Computed values

1. Sr(AsF6)F [P-1, No. 2], (1 -1 0) surface plane, F-terminated, with F and F beneath, from the bulk band edges: hybrid DFT (HSE06) electron affinity 3.84 eV
2. Lu2ZnO4 [C2/m, No. 12], (1 0 0) surface plane, O-terminated, with O and Lu beneath, from the bulk band edges: DFT (r2SCAN) electron affinity 3.35 eV
3. Na2LiBe2F7 [P-421m], (100) surface, ending in LiF over F, from the bulk band edges: DFT (r2SCAN) electron affinity 1.02 eV
4. NaPr2OsO6 [P21/c, No. 14], (0 1 0) surface plane, O-terminated, with O and Pr beneath, from the bulk band edges: DFT (r2SCAN) (remark: 4f levels left out) electron affinity 3.49 eV
5. SrLuCuSe3 [Cmcm, No. 63], (0 1 1) surface plane, Cu-terminated, with Se beneath, from the bulk band edges: hybrid DFT (HSE06) electron affinity 3.88 eV
6. CoC2O4·2H2O [C2/c, No. 15], (1 0 0) surface plane, H-terminated, with O beneath, from the bulk band edges: r2SCAN+U+rVV10 electron affinity 2.57 eV
7. BiMnSnO6 [P42nm, No. 102], (2 1 0) surface plane, O-terminated, with O, O (out of BiMnSnO2) and BiMnSn beneath, from the bulk band edges: DFT (r2SCAN) electron affinity 6.14 eV
8. C6H6O4 [P21/m, No. 11], (1 0 -2) surface plane, terminated by half a plane of H, with H (out of CH), C (out of C2O), O (out of H2O), O (out of C2H2O), C2H2 (out of C2H2O), 2 H (out of H2O), CO (out of C2O), C (out of CH), CO, half a plane of H and CO beneath, from the bulk band edges: hybrid DFT (HSE06) electron affinity 2.13 eV
9. malayaite (CaSnSiO5), (1 0 0) surface plane, O-terminated, with O and CaSnSiO beneath, from the bulk band edges: hybrid DFT (HSE06) electron affinity 2.63 eV
10. BiZn2VO6 [P-1, No. 2], (1 0 0) surface plane, O-terminated, with O and O beneath, from the bulk band edges: hybrid DFT (HSE06) electron affinity 3.08 eV
11. C14H12N4PbS2 [Pc], (100) surface, ending in S (out of HS) over half a plane of C, N and Pb, from the bulk band edges: hybrid DFT (HSE06) electron affinity 3.04 eV
12. CaMgOS [Pca21, No. 29], (0 1 0) surface plane, CaS-terminated, with MgO beneath, from the bulk band edges: hybrid DFT (HSE06) electron affinity 1.62 eV